DFT results

1. K₂SnTeO₆ in R3, no. 146, neutral native tellurium interstitial (Teᵢ), 30 atoms per supercell, pure elements as reference: SevenNet-0 (machine-learned potential) E_form 2.9 eV
2. lanthanum palladium gold antimonide La₂Pd₄AuSb₃ in C222, no. 21, lithium substituting for palladium (LiPd) (site 2 of 3), on 1 of 12 sublattice sites: PET-OMAD-S (machine-learned potential) (remark: doubtful: it relaxed to a cell whose proportions differ from the given one's by over 8%) energy of substitution -0.1 eV
3. intermetallic YNbSn in P4/nmm, no. 129: rev-vdW-DF2 calculated band gap 0.0 eV
4. zirconium tungsten nitride ZrWN in P4/nmm, no. 129: r2SCAN length of lattice vector a 3.010 Å, c-axis length 9.593 Å
5. intermetallic La₂Au₃Zn₆ in P31m, no. 157, neutral gold-on-zinc antisite defect (AuZn) (8-fold site), 33-atom supercell: HSEsol electronic DOS in a window of about ±0.4 eV centered on the Fermi energy 0.486 states/eV per atom
6. BaY3Ru in Pmma, (001) surface, 13.3 Å film: PBEsol vacuum work function 2.8 eV
7. UCo4B in P6/mmm: r2SCAN (remark: doubtful) electronic DOS in a window of about ±0.4 eV centered on the Fermi energy 0.928 states/eV per atom, spin polarization near the Fermi level -54.62 %, largest single-site spin moment (m_max) 2.224 Bohr magnetons
8. intermetallic Ni₂Au₂In in C2/c, no. 15, lead substituting for indium (PbIn), on 1 of 6 sublattice sites: PBEsol energy of substitution 0.9 eV
9. In8As2PSb5 in Cm: N12 mean atomic volume 32 Å3/atom
10. Zr₄SeS in C2/m, no. 12: PBEsol enthalpy of formation -1.0 eV per atom
11. Pd3Te4 in R-3m, (10-11) surface, 3.5 Å film: LDA (remark: doubtful: it includes the strain energy of another functional's geometry) specific surface energy 0.6 J/m^2
12. Ba₄PBiO in I4mm, no. 107: LDA (remark: doubtful: it includes the strain energy of another functional's geometry) enthalpy of formation -1.7 eV per atom